{"formula": "CaAuRuSi2", "sg": "No. 119", "xc": "r²SCAN", "volume [Å³/atom]": 17.3}
{"formula": "SrSnSSe", "sg": "No. 25", "xc": "DFT-LDA", "formation energy [eV/atom]": -1.33}